First-principles data

| Compound | System | Theory | Remark | Result |
|---|---|---|---|---|
| interstitial H2 in amorphous InGaZnO_x (In:Ga:Zn = 4:1:1) | mean over sites beside voids | HSE06 (relaxed in HSE06) | a learned potential made the glass; not checked against measurements | lowest one-step dissociation barrier of H2 to M–H and O–H (charge 0) 0.52 eV; lowest barrier for an elementary H2 migration step at charge 0 0.96 eV |
| an O vacancy holding two H in amorphous In-Ga-Zn oxide (In:Ga:Zn = 2:1:3) | mean over sites | DFT (r2SCAN) | a learned potential made the glass; not checked against measurements | smallest activation energy for an elementary H jump between metal cations, charge state 0 0.65 eV |
| molecular H2 at an interstitial site in a-In-Ga-O (In:Ga atomic ratio 1:1) | mean over sites beside voids | DFT (r2SCAN) | a learned potential made the glass; not checked against measurements | lowest one-step dissociation barrier of H2 to M–H and O–H (charge 0) 0.57 eV; lowest barrier for an elementary H2 migration step at charge 0 0.95 eV |
| vacant O site in amorphous In–Ga–Zn oxide (In:Ga:Zn = 2:1:1) | mean over sites | DD-PBE0 | a learned potential made the glass; not checked against measurements | lowest single-hop barrier, charge +2, vacancy moving 0.64 eV |
| interstitial H in amorphous In-Ga oxide (In:Ga = 2:1) | mean over 3 sites with 1 In + 1 Ga around the site | hybrid DFT (HSE06) | a learned potential made the glass; not checked against measurements; in r2SCAN it would probably ionise first at some sites; a larger cell would probably lower r2SCAN's barrier at most sites | lowest single-hop barrier from metal-bound H to hydroxyl, charge state -1 1.33 eV |
| interstitial H in amorphous InGaZnO4 of low density (5.53 g/cm³) | mean over sites | HSE06 (relaxed in HSE06) | a learned potential made the glass; not checked against measurements; in r2SCAN it would probably ionise first at some sites | smallest activation energy for an elementary H jump between metal cations, charge state -1 0.91 eV |
| interstitial H2 in amorphous InGaZnO_x (In:Ga:Zn = 1:1:4) | mean over sites beside voids | DD-PBE0 | a learned potential made the glass; not checked against measurements | lowest one-step dissociation barrier of H2 to M–H and O–H (charge 0) 0.42 eV; lowest barrier for an elementary H2 migration step at charge 0 0.87 eV |
| O vacancy binding two H atoms in amorphous In-Zn-O (In:Zn = 1:2) | mean over sites | HSE06 (relaxed in HSE06) | a learned potential made the glass; not checked against measurements; a larger cell would probably lower r2SCAN's barrier at some sites | lowest activation energy Ea for forming H2 from two metal–hydrogen bonds in one step (charge 0) 1.26 eV; min. single-hop barrier (2 metal-bound H → 1 metal-bound H + OH, charge 0) 1.14 eV |
| interstitial H in amorphous In-Ga-Zn oxide (In:Ga:Zn = 2:1:2) | mean over sites | DD-PBE0 | a learned potential made the glass; not checked against measurements; in r2SCAN it would probably ionise first at some sites | smallest activation energy for an elementary H jump between metal cations, charge state -1 0.89 eV |
| H interstitial in 3:1:2 (In:Ga:Zn) amorphous In-Ga-Zn oxide | mean over sites | HISS | a learned potential made the glass; not checked against measurements; in r2SCAN it would probably ionise first at some sites | smallest activation energy for an elementary H jump between metal cations, charge state -1 0.91 eV |
| vacant O site in amorphous In–Ga–Zn oxide (In:Ga:Zn = 10:1:1) | mean over sites | DD-PBE0 | a learned potential made the glass; not checked against measurements | lowest single-hop barrier, charge +2, vacancy moving 0.51 eV |
| oxygen vacancy in amorphous indium–zinc oxide (In:Zn atomic ratio 1:3) | mean over sites | DFT (r2SCAN) | a learned potential made the glass; not checked against measurements | lowest single-hop barrier, charge +2, vacancy moving 0.55 eV |
| interstitial hydrogen in amorphous indium gallium oxide (In:Ga = 3:1) | mean over sites | DFT (r2SCAN) | a learned potential made the glass; not checked against measurements; in r2SCAN it would probably ionise first at some sites | smallest activation energy for an elementary H jump between metal cations, charge state -1 0.73 eV |
| O vacancy binding two H atoms in amorphous In-Zn-O (In:Zn = 5:1) | mean over sites | DFT (r2SCAN) | a learned potential made the glass; not checked against measurements | smallest activation energy for an elementary H jump between metal cations, charge state 0 0.71 eV |
| interstitial H2 in amorphous InGaZnO_x (In:Ga:Zn = 1:1:2) | mean over sites beside voids | HISS | a learned potential made the glass; not checked against measurements | lowest one-step dissociation barrier of H2 to M–H and O–H (charge 0) 0.57 eV; lowest barrier for an elementary H2 migration step at charge 0 0.93 eV |
| vacant O site in amorphous In–Ga–Zn oxide (In:Ga:Zn = 3:1:1) | mean over 5 sites with 3 In around the O site | hybrid DFT (HSE06) | a learned potential made the glass; not checked against measurements | lowest single-hop barrier, charge +2, vacancy moving 0.51 eV |
| single H trapped at an O vacancy in amorphous Ga–Zn–O with an Ga:Zn cation ratio of 2:1 | mean over sites | DFT (r2SCAN) | a learned potential made the glass; not checked against measurements | lowest single-hop barrier from metal-bound H to hydroxyl, charge state +1 1.32 eV; smallest activation energy for an elementary H jump between metal cations, charge state +1 1.81 eV |
| single H trapped at an O vacancy in amorphous Ga–Zn–O with an Ga:Zn cation ratio of 1:5 | mean over sites | HSE06 (relaxed in HSE06) | a learned potential made the glass; not checked against measurements | lowest single-hop barrier from metal-bound H to hydroxyl, charge state +1 1.36 eV; smallest activation energy for an elementary H jump between metal cations, charge state +1 1.51 eV |
| single H trapped at an O vacancy in amorphous In–Zn–O with an In:Zn cation ratio of 1:1 | mean over sites | hybrid DFT (HSE06) | a learned potential made the glass; not checked against measurements; in r2SCAN it would probably ionise first at some sites | lowest single-hop barrier from metal-bound H to hydroxyl, charge state +1 1.24 eV |
| oxygen vacancy in amorphous indium–gallium oxide (In:Ga atomic ratio 1:5) | mean over sites | DD-PBE0 | a learned potential made the glass; not checked against measurements; only 12 of 32 sites gave a value; in r2SCAN it would probably ionise first at most sites; a larger cell would probably lower r2SCAN's barrier at most sites | lowest single-hop barrier, charge 0, vacancy moving 2.20 eV |
| H interstitial in 1:3:2 (In:Ga:Zn) amorphous In-Ga-Zn oxide | mean over 6 sites with 1 In + 1 Zn around the site | hybrid DFT (HSE06) | a learned potential made the glass; not checked against measurements; in r2SCAN it would probably ionise first at some sites; a larger cell would probably lower r2SCAN's barrier at some sites | lowest single-hop barrier from metal-bound H to hydroxyl, charge state -1 1.02 eV |
| O vacancy binding two H atoms in amorphous In-Zn-O (In:Zn = 1:5) | mean over sites | HSE06 (relaxed in HSE06) | a learned potential made the glass; not checked against measurements; in r2SCAN it would probably ionise first at some sites | smallest activation energy for an elementary H jump between metal cations, charge state 0 0.92 eV |
| H interstitial in 4:2:3 (In:Ga:Zn) amorphous In-Ga-Zn oxide | mean over sites | DFT (r2SCAN) | a learned potential made the glass; not checked against measurements | minimum activation energy for a single proton jump to another O, charge state +1 0.65 eV |
| O vacancy occupied by a single H atom in amorphous In-Ga-Zn-O (In:Ga:Zn = 1:2:1) | mean over sites | DD-PBE0 | a learned potential made the glass; not checked against measurements; in r2SCAN it would probably ionise first at some sites | lowest single-hop barrier from metal-bound H to hydroxyl, charge state +1 1.36 eV; smallest activation energy for an elementary H jump between metal cations, charge state +1 1.66 eV |